Simulation summary

Formula & Symmetry & Method & Remark & Formation energy per atom [eV per atom] \\
\hline
arsenopyrite-type IrN₂ & - & TPSS & doubtful: it includes the strain energy of another functional's geometry & 0.49 \\
trigonal hafnium niobium vanadium nitride HfNb₂VN₄ & P3m1, No. 156 & r²SCAN & - & -1.35 \\
tetragonal intermetallic WRh₃Al₂ & P4/mmm, No. 123 & r²SCAN & - & -0.80 \\
CaMgSbI & R-3m & rMS-RPBEl & doubtful: it includes the strain energy of another functional's geometry & -1.06 \\
orthorhombic intermetallic SrNiIn₄ & Cmcm, No. 63 & r²SCAN & - & -0.39 \\
monoclinic I₄MoOTl & C2, No. 5 & r²SCAN+rVV10 & not the ground state & -1.01 \\
orthorhombic intermetallic Hf₃Mo₂Pd & Cmmm, No. 65 & TM & doubtful: it includes the strain energy of another functional's geometry & -0.27 \\
orthorhombic intermetallic NbW₂Rh₃Al₆ & Cmmm, No. 65 & r²SCAN & - & -0.58 \\
orthorhombic tungsten molybdenum silicide W₃MoSi₈ & Cmmm, No. 65 & LDA & doubtful: it includes the strain energy of another functional's geometry & -0.46 \\
monoclinic potassium thallium oxide KTlO & C2/m, No. 12 & PBEsol+D3(BJ) & doubtful: it includes the strain energy of another functional's geometry & -1.10 \\
hexagonal intermetallic Mg₄In₃ & P6₃/m, No. 176 & HSE & - & -0.08 \\
KNaTlPO4 & I-4 & GGA-PBEsol & - & -1.97 \\
orthorhombic Cu₂LaO₂SSbSe & Imm2, No. 44 & vdW-DF-cx & doubtful: it includes the strain energy of another functional's geometry & -1.43 \\
monoclinic yttrium scandium aluminum nitride YSc₃Al₂N₆ & Cm, No. 8 & r²SCAN+D3(BJ) & doubtful: it includes the strain energy of another functional's geometry & -1.82 \\
monoclinic titanium bismuth antimonide Ti₂BiSb & P2₁, No. 4 & MS2 & doubtful: it includes the strain energy of another functional's geometry & -0.40 \\
rhombohedral magnesium lead sulfide MgPbS₂ & R3̄m, No. 166 & GGA-PBEsol & - & -0.97 \\
Hf9Ti3Ga4N2 & I4mm & PET-OMAD-S (machine-learned potential) & - & -0.66 \\
orthorhombic niobium tin carbide Nb₃SnC & Cmcm, No. 63 & GGA-PBEsol & - & -0.44 \\
monoclinic hafnium platinum germanide Hf₂PtGe₂ & C2/m, No. 12 & GGA-PBEsol & - & -0.82 \\
tetragonal Ca₄GeSeTe₄ & I4, No. 79 & HSE & - & -1.51 \\
Cs2HfBr2Cl3I & Fmm2 & r²SCAN & - & -2.11 \\
orthorhombic Co₄GeSiSn₂Zn₄ & Imm2, No. 44 & MACE-MPA-0 (machine-learned potential) & - & -0.09 \\
BaCaPt2Ga2 & P-3m1 & MS0 & doubtful: it includes the strain energy of another functional's geometry & -0.83 \\
triclinic palladium aluminum gallium sulfide Pd₄AlGaS₆ & P1, No. 1 & PET-MAD-S 1.6 (machine-learned potential) & - & -0.60 \\